At the HSE06 level, neutral Ge on the Si site (site 3 of 5) in triclinic C2Ge5Si5Sn2 (space group P1) (calculated in a cell of 28 atoms) shows a DOS within ~0.4 eV of E_F of 0.086 states/eV per atom.